Rb2Sb2Te5 in P-1, No. 2 was studied in r2SCAN+rVV10, where its density equals 4.87 g/cm^3, its energy relative to the most stable decomposition products equals 71 meV atom⁻¹ and its cohesive energy per atom equals 2.67 eV/atom.